Compound, System, Theory, Remark, Stable defect charge state q from VBM to CBM of Ge [e]
oxygen vacancy (V_O) in the vicinity of the GeO2/Ge(110) interface, "at a depth of 5.2 Å in amorphous GeO2 from interface 1, 2-fold coordinated by Ge", r²SCAN, one site in one model; shallow levels aren't counted, 0.00